DFT results

decomposition of adsorbed Mo(NH₂)F₂ to adsorbed MoF₂ and NH₂ over the Mo/N-terminated (001) surface of β-Mo₂N | harmonic transition-state theory on rev-vdW-DF2 (remark: this method missed its lab check on barriers) | log10 of the rate constant of the forward reaction in s⁻¹ at 200 °C 4.2 | log10 of the rate constant of the forward reaction in s⁻¹ at 300 °C 5.7 | log10 of the rate constant of the forward reaction in s⁻¹ at 400 °C 6.8 | log10 of the reverse rate coefficient in s⁻¹ per surface site at 300 °C, for unit coverages of the reacting species 8.6
BBB(a) → B2(a) + B(a) on the Al-terminated (110) face of Al₃Ta | harmonic transition-state theory on optB88-vdW//rev-vdW-DF2 (remark: the same calculation in rev-vdW-DF2 missed its lab check on barriers) | log10 of the rate constant of the forward reaction in s⁻¹ at 200 °C -4.1 | log10 of the rate constant of the forward reaction in s⁻¹ at 300 °C -1.1 | log10 of the rate constant of the forward reaction in s⁻¹ at 400 °C 1.0 | log10 of the reverse rate coefficient in s⁻¹ per surface site at 300 °C, for unit coverages of the reacting species 7.5
CH₃CH(ads) → CH₃C(ads) + H(ads) on the Ru(10-15) surface | harmonic transition-state theory on rev-vdW-DF2 (remark: this method missed its lab check on barriers) | log10 of the rate constant of the forward reaction in s⁻¹ at 200 °C 11.0 | log10 of the rate constant of the forward reaction in s⁻¹ at 300 °C 11.3 | log10 of the rate constant of the forward reaction in s⁻¹ at 400 °C 11.5 | log10 of the reverse rate coefficient in s⁻¹ per surface site at 300 °C, for unit coverages of the reacting species 5.2
reaction Mo(C6H6)2* + O* → Mo(C6H6)* + cyclo[CH(O)CHCHCHCHCH]* on Mo(110) precovered with 9.1 O per nm², in-plane cell area 1.75 nm² | harmonic transition-state theory on optB88-vdW//rev-vdW-DF2 (remark: the same calculation in rev-vdW-DF2 missed its lab check on clean surfaces' barriers; the barrier may be far too high, as the path may not begin at the reactant's lowest pose; a lower path, on which other bonds change too, may exist; DFT didn't follow the whole path; may be too fast, as any rise to the separated fragments isn't counted) | common logarithm of the rate constant of the forward reaction in s⁻¹ per site, at 200 °C and unit coverages -3.5 | common logarithm of the rate constant of the forward reaction in s⁻¹ per site, at 300 °C and unit coverages -0.7 | common logarithm of the rate constant of the forward reaction in s⁻¹ per site, at 400 °C and unit coverages 1.2